| compound | symmetry | functional | net magnetization [μB per atom] |
|---|---|---|---|
| BiTe₂ | #164 | PBEsol | 0.00 |
| F₆InSc | #225 | r²SCAN | 0.00 |